compound  space group  case  theory  remark  result  expt.
YAgTe₂  C2/m  -  r2SCAN+rVV10  -  theoretical electronic band gap 1.13 eV  -
Cs₃Ag₂F₆  C2/c  -  r2SCAN+rVV10  -  formation enthalpy -2.23 eV/atom  -
Co₁₀GaB₃  Fm3̄m  phosphorus interstitial  r²SCAN  -  Eb of one added P atom 0.79 eV; lattice volume expansion due to a single phosphorus interstitial 4.3 Å3; P-induced change in net cell magnetic moment (one atom added) 0.28 μ_B  -
BaSrAs₃  Pnna  (301)-oriented surface  r2SCAN+rVV10  perhaps lowered by a distortion  surface formation energy 0.53 J/m²  -
MnFeGa  Pnma  (210)-oriented surface  r²SCAN  -  O adsorption energy (r2SCAN) -0.757 eV  -
La4GeTe3  Cmmm  -  r2SCAN+rVV10  -  crystal density 6.33 g/cm^3; energy relative to competing phases 3 meV per atom; E_coh per atom 5.27 eV/atom; DOS at the Fermi level 0.42 per eV per atom  -
Ti₅CuSb₃  P6₃/mcm  -  r²SCAN  -  formation enthalpy -0.55 eV/atom  -
Hf4Al3  P6/mmm  (10-10) surface  r²SCAN  -  r²SCAN adsorption energy E_ads of molecularly adsorbed H₂ -0.56 eV  -
LiMn₄N₄  I4/m  -  r²SCAN  -  crystal density 5.00 g/cm^3; energy relative to competing phases 90 meV per atom; E_coh per atom 4.25 eV/atom; DOS at the Fermi level 0.34 per eV per atom  -
Ru₅Rh₃  Pmm2  -  r²SCAN  -  magnetization M 0.00 μ_B/atom  -
InN  F-43m  -  r2SCANh  -  formation enthalpy -0.08 eV/atom  InN (P63mc): formation enthalpy = -4.8 kcal/mol (298 K)
Pa₂Ir₆B  Fm3̄m  -  PBEsol  -  mean specific surface energy of the Wulff polyhedron 2.304 J/m²; proportion of the equilibrium particle surface occupied by the dominant facet type 49 %; flatness of the Wulff polyhedron 1; particle elongation (Gibbs–Wulff construction) 1; particle sphericity from the Wulff construction 0.97; energy of formation of a 5 nm nanocrystal -0.499 eV/atom  -
Au₂CdBi  P6̄m2  -  r²SCAN  -  formation enthalpy -0.11 eV/atom  -
Hf₂GeSb₃  P4̄m2  -  r2SCAN+rVV10  -  V/N 22.0 Å³ per atom  -
Sc3GaN  Pm-3m  interstitial F  r²SCAN  -  Eb of one added F atom 3.49 eV; lattice volume expansion due to a single fluorine interstitial 7.0 Å3; F-induced change in net cell magnetic moment (one atom added) 0.00 μ_B  -
Mo₈Zn₅₆F  F4̄3m  no spin  r²SCAN  -  crystal density 7.97 g/cm^3; E_coh per atom 2.00 eV/atom; DOS at the Fermi level 0.278 per eV per atom  -